Calculated properties

Y2Ni12As7 [P-6], -1% biaxial strain in the (0001) plane | PET-OMat-S (machine-learned potential) | volume: 13.7 A^3/atom
SrCdAsBr [Pmm2] | r²SCAN | volume: 31.7 A^3/atom